Computed values

When the reaction Si-N + HBr → Si-Br + H-N of one molecule with one Si-N bond in amorphous Hf2Si2O5N2 (at one 1.78 Å bond picked for a low transition state, with the attacked Si bonded to 2 O and 2 N, and the leaving N to 1 Si and 3 Hf at angles of 98°, 112° and 136° to the bond) is calculated with r2SCAN+rVV10 (remark: a learned potential made the glass; other bonds change too; the highest of 2 saddles; rough, as the saddle's unstable mode wasn't resolved; a higher saddle may lie on the way), the transition-state ΔZPE with respect to the free molecule and the bare glass is 0.12 eV.